Calculated properties

Task: estimate the r2SCAN meta-GGA result for the (11$\bar{2}$0) face of FeCoPtNi in R3m, rhombohedral (film 5.2 angstroms in thickness).
Answer: surface energy 2.05 J/m2